formula  space group  theory  lowest q = 0 optical phonon frequency ν_opt (minus sign if imaginary) [1/cm]
CaBi2S4  R-3m  rev-vdW-DF2  32.77
B6As5Sb  Cm  PET-OMAD-S (machine-learned potential)  92.30